Calculated properties

beta-BeO
functional: r2SCAN
κ<sub>L</sub> along a at 300 K (BTE, r2SCAN): 160.80 W/m-K
κ<sub>lat</sub>,b (300 K, BTE, r2SCAN): 160.80 W/m-K
c-axis κ<sub>lat</sub> at 300 K from first-principles Boltzmann transport (r²SCAN): 296.65 W/m-K
thermal-conductivity-weighted median phonon mean free path at 300 K from r2SCAN BTE calculations: 106.7 nm
directionally averaged lattice thermal conductivity κ<sub>l</sub> at 300 K for a monoisotopic composition (Peierls–Boltzmann equation, r2SCAN): 207.76 W/m-K
fractional four-phonon contribution to the inverse lifetime of heat-carrying phonons at 300 K from Boltzmann transport theory at the r2SCAN level: 4.3 %
experimental value: BeO (P63mc): thermal conductivity 209 W/(m K) (311 K); BeO (bromellite, P63mc): thermal conductivity 370 W/(m K) (in the basal plane)